PBE0-D3(BJ) on r2SCAN+rVV10 geometries run on amorphous SiBCN network in which 8% of the atoms are hydrogen (simulation cell Si₂₈B₂₄N₅₄C₈H₁₀), reaction B-N + H2O → B-OH + H-N of one molecule with one B-N bond, at one 1.44 Å bond picked for a low product, with the attacked B bonded to 2 N and 1 C, and the leaving N to 1 H and 2 B at angles of 104° and 114° to the bond (remark: not checked against measurements; the glass is a bond-switching model; this glass's gap and easiest reactions may be those of defects) finished: relative energy ΔE of the reactant complex (free gas + empty glass = 0) = -0.15 eV
PBEsol on r2SCAN+rVV10 geometries run on anatase TiO2 with 2 Al for Ti and 1 O vacancy in 8 formula units, lowest arrangement found, stress-free, space group P-1, the ideal anatase cell's axes a ≤ b (remark: this method missed its lab check; the anatase cell is partly reconstructed; a lower form of the anatase cell exists) finished: optical relative permittivity parallel to a = 5.53, ε∞ along b = 5.55, ε∞ along c = 5.57
scalar-relativistic Hartree-Fock run on pair of neutral Zr and Cd atoms in vacuum, lowest state found, E(AB) − E(A) − E(B) (remark: not checked against measurements) finished: potential energy of interaction with the atoms 1.3 Å apart = 64.40 eV, potential energy of interaction with the atoms 1.4 Å apart = 44.70 eV, potential energy of interaction with the atoms 1.5 Å apart = 31.56 eV, potential energy of interaction with the atoms 1.6 Å apart = 22.46 eV, potential energy of interaction with the atoms 1.8 Å apart = 11.56 eV, potential energy of interaction with the atoms 2 Å apart = 6.008 eV
ωB97M-V//PBE0-D3(BJ) run on gaseous AlEt finished: electronic ground-state spin multiplicity = 1
transition-state theory on optB88-vdW//r2SCAN+rVV10 run on Mo(110) (clean surface), reaction [C6H17N2Si]* + Ru(EtCp)2 → EtCp* + [C6H17N2Si]Ru(EtCp)* (Ru(EtCp)2 = bis(ethylcyclopentadienyl)ruthenium) at a full inhibitor layer of bis(dimethylamino)dimethylsilane (bound by SiMe2(NMe2)2 → SiC6H17N2* + ½ H2; 2.0 per nm²), surface cell area 1.54 nm², p = 10 Pa (remark: not checked against measurements; from a constrained structure, not a true saddle; with estimated vibrations) finished: lg(k/s⁻¹) for the reaction starting from the adsorbed state, 250 °C = -36.1
ωB97X-D3(BJ) run on gas-phase reaction MoO2Br2 + SiH(NH2)3 → MoH(O)(OSi(NH2)3)Br2, second reactant: a molecular model of a hydride on nitride; surface modeled: silicon nitride (remark: the new group bends back onto the metal, which a surface may not allow) finished: Hirshfeld (stockholder) charge of molybdenum in the product = 0.75 e, Hirshfeld (stockholder) charge of silicon in the product = 0.49 e
r²SCAN run on amorphous InGaZnO₄ with a low mass density of 4.75 g cm⁻³, O atom (bonded to 1 Ga and 3 Zn; 3.38 Å from the defect) at interstitial H (charge -1; as a hydroxyl; nearest metals Ga at 2.3 Å, Zn at 2.4 Å, In at 2.6 Å, Zn at 2.9 Å and In at 3.0 Å) (remark: not checked against measurements; a learned potential made the glass; metals trap two of the electrons, and in HSE06 such forms are almost never as stable as charge +1; without the cell's charged background, about 0.2 eV higher per unit of positive charge; with the core hole its sign may differ) finished: initial-state O 1s core-level binding energy shift relative to the O average in the defect-free film = 0.21 eV, initial-state contribution to the O 1s binding energy shift, referenced to the same atom with no defect present = -0.08 eV
RPBE run on asymmetric Σ5 (740)/(810) [001] tilt boundary in fcc aluminum (remark: not checked against measurements) finished: work of separation = 1.35 J/m2
transition-state theory on optB88-vdW//r2SCAN+rVV10 run on clean TiSi₂(001) with the C54 structure, reaction Hacac → acac* + H* (by O-H scission; Hacac = acetylacetone (enol)), surface cell area 1.57 nm², p = 10 Pa (remark: r2SCAN+rVV10 missed its lab check on sticking probabilities; assumes that the H is carried off; its electronic state is in doubt; other bonds change too; the slab has a lower form) finished: log10 of net reaction events per site per second at 150 °C, disregarding competing reactions = 3.1, log10 of net reaction events per site per second at 250 °C, disregarding competing reactions = 4.2, log10 of net reaction events per site per second at 350 °C, disregarding competing reactions = 4.3, log10 of net reaction events per site per second at 450 °C, disregarding competing reactions = 4.3
r2SCAN with HSE06 band edges run on monoclinic ZrO₂ (P2₁/c), Zn in an interstitial position, optimal growth conditions for doping, Zn at 0 eV on a chemical-potential scale where the pure element is 0 (remark: a lower state may be missing; not checked against measurements) finished: formation energy at the VBM for charge state +2 = -3.84 eV, formation energy at the VBM for charge state +1 = 0.55 eV, formation energy at the VBM for charge state 0 = 4.34 eV, defect formation enthalpy with the Fermi energy at midgap = 1.37 eV
PBEsol on rescaled r2SCAN geometries run on MoSi₂ (I4/mmm), unsupported (110) film with a thickness of 0.23 nm, made, thickness of 1 atomic plane (remark: this method missed its lab check on elements' work functions) finished: work function = 4.77 eV
ωB97M-V//ωB97X-D3(BJ) run on gas-phase dissociation Ir(iPr-amd)(CO)⁻ → Ir(CO) + iPr-amd⁻, iPr-amd: N,N'-diisopropylacetamidinato (remark: not checked against measurements) finished: reaction energy for dissociation at 0 K = 2.89 eV
r²SCAN run on Al on Ga's site with added H near the interface of amorphous HfO2 on amorphous InGaZnO4, 6.4 Å into the amorphous InGaZnO4 from interface 1 (remark: one site in one model; shallow levels aren't counted) finished: charge state stable throughout the band gap of amorphous InGaZnO₄ = 1 e
r2SCAN+rVV10 run on CH₄ on a Si(100)-(2×1) slab whose dimer atoms each carry one H, adsorbed without dissociation, 0.85/nm² (remark: not checked against measurements) finished: Ead (negative values indicate attraction to the surface) = -0.12 eV
B2GP-PLYP-D3(BJ)//ωB97X-D3(BJ) run on gas-phase dissociative ionization e⁻ + Ir(acac)(CO) → Ir(acac) + CO⁺ + 2 e⁻, acac: acetylacetonato (remark: not checked against measurements) finished: thermochemical threshold Eth(0 K) = 17.28 eV
r²SCAN run on amorphous In-Ga-Zn oxide (In:Ga:Zn = 4:1:1), Zn atom (neighbours O at 1.96, 2.04 and 2.04 Å; H at 1.75 Å; nearest metal In at 3.01 Å; 1.75 Å from the defect) at an O vacancy holding two H (charge 0; as two H on metals; the missing O was bonded to 2 In, 1 Ga and 1 Zn; nearest metals Ga at 2.0 Å, In at 2.4 Å, Zn at 2.4 Å, In at 2.5 Å and In at 3.2 Å) (remark: such values missed their lab check; a learned potential made the glass) finished: ⁶⁷Zn quadrupole coupling C_Q (eQV_zz/h) = -16.4 MHz, EFG asymmetry parameter η = 0.71
r2SCAN+rVV10 run on wurtzite AlN co-doped with Be (16.7% of cation sites) and Si (16.7% of cation sites), fully relaxed, single Al₃₂Be₈Si₈N₄₈ SQS finished: low-frequency dielectric constant for E ⊥ c, clamped cell = 8.70, ε33^S (static) = 9.92
rev-vdW-DF2 run on β-phase Si₃N₄ (0001) surface with areal densities of 6.0 NH₂/nm² and 6.0 NH/nm², band of the scissor of SiH2 bonded to I and N (one mode per cell) at the reacting site after the step N-H* + SiH2I2 → N-SiH2I* + HI, 1.5 nm² per periodic cell (remark: such values missed their lab check in r2SCAN+rVV10; the product may have lower forms) finished: ω_harm = 899 cm⁻¹
rev-vdW-DF2 run on the reaction AlH(CH3)F* → AlHF* + CH3* on Al-terminated Al3Ta(110) (remark: this method missed its lab check) finished: energy barrier for the surface reaction from the adsorbed initial state = 0.87 eV, energy of the activated complex relative to the reactant in the gas phase = -1.15 eV
rev-vdW-DF2 run on loss of one Br atom from adsorbed TiBr₄ to the surface, forming TiBr₃* and Br*, on Al-terminated Al₃Ti(110) (remark: this method puts whole depositions too far uphill; the program warned about an electronic state) finished: reaction energy for separately adsorbed reactants and products = 0.18 eV
CCSD(T)//ωB97X-D3(BJ) run on gas-phase ion-pair formation e⁻ + InMe(tBu) → InMe⁻ + tBu⁺ + e⁻ (remark: not checked against measurements) finished: thermochemical threshold Eth(0 K) = 7.34 eV
rev-vdW-DF2//r2SCAN+rVV10 run on atomic Cl adsorbed on chlorinated α-Al2O3(0001), with 5.1 terminal Cl and 5.1 bridging OH per nm², adsorbate density 0.73 nm^-2 (remark: not checked against measurements) finished: Ead (negative values indicate attraction to the surface) = -0.96 eV, adsorption energy with respect to 1/2 Cl₂(g) = 0.46 eV
transition-state theory on r2SCAN+rVV10 run on methylated a-SiO₂ slab modeling SiOCH, bearing 2.8 Si-CH₃ groups and 1.4 OH groups per nm², reaction O-H* + Ru(EtCp)2 → O-Ru(EtCp)* + EtCpH (Ru(EtCp)2 = bis(ethylcyclopentadienyl)ruthenium) at a full inhibitor layer of 1,3-dimethylimidazol-2-ylidene (bound by IMe + H* → C5H9N2*; 0.7 per nm²), surface cell area 1.45 nm², p = 10 Pa (remark: not checked against measurements; one patch of a glass that a learned potential made; the slab may have a lower form; with estimated vibrations) finished: Arrhenius activation energy at 250 °C, relative to the adsorbed state = 2.15 eV, log10 of the attempt frequency for reaction from the adsorbed state in s⁻¹ at 250 °C = 13.2, lg(k/s⁻¹) for the reaction starting from the adsorbed state, 250 °C = -7.5, log10(k_−1/s⁻¹) for the reverse step at 250 °C = 6.3, Arrhenius desorption energy E_des of the gaseous product, T = 250 °C = 1.54 eV, lg(A/s⁻¹), desorption of the gaseous product, T = 250 °C = 19.2
r2SCAN-D4/SMD//B3LYP-D4 run on aqueous cleavage of the Hf-O bond of Hf(OH)3-OAl(OH)2(H2O) (a cluster model of doped or mixed HfO2) by HCl, route starting with metal binding of the new group, in 1 M pre-associated etchant with 3 extra explicit solvent waters (remark: this method missed its lab check; the metal has fewer neighbors than in many solids, so may react far more easily than its film; the metal may hold too few waters; ωB97M-V's barriers on metals are below measured ones; forms with a further bridge, which can be much lower, were left out) finished: largest free energy barrier at 25 °C measured from the reactants or any preceding minimum = 53.9 kJ/mol, log10(k_Eyring/s⁻¹) per bond at 25 °C with 1 mol/L pre-associated etchant = 3.4
HSE06-D3(BJ)//r2SCAN+rVV10 run on bare (010) surface of α-MoO₃, ligand transfer O* + BBr3 → O-BBr2* + Br*, which hands Br to a top Mo atom (originally bonded to 6 O), 1.29 nm² slab cell (remark: not checked against measurements; its electronic state is in doubt; the slab may be too thin) finished: initial-state adsorption energy E_ads (negative values indicate binding) = -0.36 eV
PBEsol ΔSCF on r2SCAN+rVV10 geometries run on clean (010)-oriented NiSi surface (Pnma convention, b shorter than a and c), surface Ni atom (bonded to H and 4 Si, and to Si of the adsorbate; 0.1 Å above the adsorbate-free surface's top heavy atom) beside reacted SiH3 (split into SiH2 (on Ni and Si) and H (on Si)), 0.89 nm⁻² coverage (remark: its lab check passed, but had no case like this; the thin slab distorts; the surface is metastable, as it has a lower form; its calibration, in a metal, may not carry over; other products may be lower) finished: Fermi-referenced Ni 2p3/2 XPS binding energy calibrated to a single measured peak = 853.00 eV
PBE0-D3(BJ)/SMD//B3LYP-D4 with 12 explicit outer waters run on aqueous acid–base equilibrium C₁₀H₁₇N₂O₈⁺ ⇌ H⁺ + C₁₀H₁₆N₂O₈, ligand, in any protonation state: ethylenediaminetetraacetate (remark: the method's mean absolute error on like measurements is 1.6 log units) finished: pKa value at 25 °C = 2.3
HSE06 at r2SCAN's lattice run on Si2N2O (Cmc21), interstitial H, charge -1, C1 symmetry finished: H–Si bond length at the defect = 1.524 Å
DD-RSH-CAM run on zircon-type HfSiO₄, As atom occupying a Hf lattice site (remark: a charge may not be stable; this method missed its lab check on levels) finished: ZPL position for electron capture by a center of charge 0 = 5.78 eV, reorganization energy for electron capture by the q = 0 defect = 1.31 eV, mean phonon energy ħω for electron capture at q = 0 = 96 meV, classical barrier for nonradiative electron capture in the 0 charge state = 3.82 eV, PL peak position for radiative electron capture by the 0 charge state = 4.47 eV, 300 K emission peak width (FWHM) for capture of a CBM electron by the 0 charge state = 0.85 eV
HSE06 on r2SCAN geometries run on amorphous GaZnO_x (Ga/Zn = 1/1), O atom (bonded to 2 Ga and 1 Zn; to 2 Ga and 2 Zn without the defect; 3.59 Å from the defect) at interstitial H (charge -1; as a hydroxyl; nearest metals Ga at 2.4 Å, Zn at 2.4 Å, Ga at 2.7 Å, Ga at 2.8 Å and Ga at 2.8 Å) (remark: such values missed their lab check; a learned potential made the glass; metals trap two of the electrons, and in HSE06 such forms are almost never as stable as charge +1; includes a lasting rearrangement of the glass) finished: ¹⁷O quadrupolar coupling constant C_Q = 3.24 MHz
r2SCAN on r2SCAN+rVV10 geometries run on LaAlO₃ in the amorphous state, reaction La-O + NH3 → La-NH2 + H-O of one molecule with one La-O bond, for a single typical 2.33 Å bond, target La 7-fold coordinated by O, leaving O attached to 1 Al and 2 La at 98° and 131° to the bond (remark: barely checked against measurements; a learned potential made the glass; other bonds change too; probably about 0.2 eV too low, to judge by coupled cluster on molecules; the search is unsure in glasses with a metal) finished: reaction barrier measured from the free molecule and the empty glass = 2.02 eV, transition-state energy above the molecule's lowest state beside the bond = 0.24 eV
ωB97X-D3(BJ) run on gaseous FeS2, name: iron disulfide (remark: a ground state's spin is unsure) finished: vibrational wavenumber in the harmonic approximation (mode 1 out of 4, lowest first) = 64 cm⁻¹, vibrational wavenumber in the harmonic approximation (mode 2 out of 4, lowest first) = 66 cm⁻¹, vibrational wavenumber in the harmonic approximation (mode 3 out of 4, lowest first) = 320 cm⁻¹, vibrational wavenumber in the harmonic approximation (mode 4 out of 4, lowest first) = 470 cm⁻¹